reaction Rh(CH2CHCHCH2)(Cp)* → Rh(Cp)* + CH2CHCHCH2* on Rh(211) precovered with 7.3 CO per nm², 1.78 nm² cell; harmonic transition-state theory on rev-vdW-DF2 (remark: this method missed its lab check on clean surfaces' barriers; the saddle has no imaginary mode on a rigid slab; a lower path may have been missed; may be too fast, as any rise to the separated fragments isn't counted); log10 kf(200 °C) in s⁻¹: 10.5; log10 kf(300 °C) in s⁻¹: 10.8; log10 kf(400 °C) in s⁻¹: 11.0; log10 of the reactive sticking probability at 300 °C, assuming no blocking by the layer: 0.0
1,5-cyclooctadiene ligand loss from IrO(cod)* on Ir(100), leaving IrO* and cod* on the surface, cod: 1,5-cyclooctadiene; harmonic transition-state theory on r2SCAN+rVV10//rev-vdW-DF2 (remark: the same calculation in rev-vdW-DF2 missed its lab check on barriers; further bonds break past the saddle); log10 kf(200 °C) in s⁻¹: -12.4; log10 kf(300 °C) in s⁻¹: -7.8; log10 kf(400 °C) in s⁻¹: -4.5; log10(k_rev/s⁻¹) at 300 °C, per site at unit coverages: -15.9